Simulation summary

TmGaS3 in Ama2 by HSE06+D3 -> energy of formation -1.56 eV per atom
CaSnTeO6 in P312 by r2SCAN+rVV10 -> energy of formation -2.01 eV per atom
La3Ge5 in Fdd2 by r²SCAN -> energy of formation -0.85 eV per atom
Fe5Sr5O14 in C2/m by r²SCAN -> energy of formation -2.33 eV per atom
Ta7LaO19 in P-6c2 by HSE -> energy of formation -3.06 eV per atom
half-Heusler ZnLiAs by r²SCAN -> energy of formation -0.63 eV per atom
BaLa7Mg5Nb3O24 in P1 by HSE -> energy of formation -3.20 eV per atom
TaTiTe4 in P-3m1 by r2SCAN+rVV10 -> energy of formation -0.61 eV per atom